DFT results

The (0 1 0) surface of MoSi2C3 in Imm2 (19.2 Å film) was studied in PBE (remark: doubtful: it includes the strain energy of another functional's geometry), where its surface energy γ equals 1.57 J m-2.
The (110) surface of zinc-blende HgSe in F-43m (6.6 Å film) was studied in WC (remark: doubtful: it includes the strain energy of another functional's geometry), where its surface energy γ equals 0.28 J m-2.
Within SevenNet-l3i5 (machine-learned potential), the (001) surface of MoP4 in C2/c (10.8 Å film) is found to have a surface energy γ of 0.81 J m-2.
The (1 0 0) surface of Hf5ZrN6 in C2/m (6.8 Å film) was studied in r2SCAN, where its surface energy γ equals 1.66 J m-2.